{"compound": "MgW4O12", "space_group": "P1", "method": "r2SCAN+U shifted to the HSE06 gap", "refractive index at 589 nm at 12° to the c axis": 1.97, "real part of the refractive index at 589 nm with the electric field 24° off the a axis": 2.13, "real part of the refractive index at 589 nm with the electric field 26° off the b axis": 2.21}
{"compound": "monoclinic C7H10O4S2", "space_group": "Cc, monoclinic", "method": "r2SCAN+rVV10 shifted to the HSE06 gap", "refractive index along the b axis at 589 nm": 1.71, "refractive index at 589 nm nearly normal to the ab plane": 1.72, "real part of the refractive index at 589 nm with the electric field 3° off the a axis": 1.74}
{"compound": "monoclinic HgBa2O2At2", "space_group": "C2/m, monoclinic", "method": "r2SCAN+rVV10 shifted to the HSE06 gap", "real part of the refractive index at 589 nm with the electric field 57° off the a axis": 2.20, "refractive index along the b axis at 589 nm": 2.20, "refractive index at 589 nm at 23° to the c axis": 2.30}
{"compound": "monoclinic FeLiF5", "space_group": "C2/c, monoclinic", "method": "r2SCAN+U shifted to the HSE06 gap", "n (E ∥ c, λ = 589 nm)": 1.58, "refractive index along the b axis at 589 nm": 1.81, "refractive index along a* (λ = 589 nm)": 1.83}
{"compound": "triclinic C10H24AlN3", "space_group": "P-1, triclinic", "method": "r2SCAN+rVV10 shifted to the HSE06 gap", "real part of the refractive index at 589 nm with the electric field 28° off the b axis": 1.63, "refractive index at 589 nm at 47° to the c axis": 1.64, "RI at 589 nm (other vibration direction at 47° to the c-axis)": 1.64}
{"compound": "orthorhombic MnPbNaO4", "space_group": "Imma, orthorhombic", "method": "r2SCAN+U shifted to the HSE06 gap", "refractive index along the a axis at 589 nm": 2.28, "refractive index along the b axis at 589 nm": 2.22, "n (E ∥ c, λ = 589 nm)": 2.06}
{"compound": "MnCr2TeO8", "space_group": "Cmmm", "method": "r2SCAN+U shifted to the HSE06 gap", "refractive index along the a axis at 589 nm": 2.57, "refractive index along the b axis at 589 nm": 2.44, "n (E ∥ c, λ = 589 nm)": 2.64}
{"compound": "rhombohedral ZrNa2I6", "space_group": "R-3, rhombohedral", "method": "r2SCAN shifted to the HSE06 gap + SOC", "ordinary index n_o at 589 nm (E ⊥ c)": 2.39, "n (E ∥ c, λ = 589 nm)": 2.45}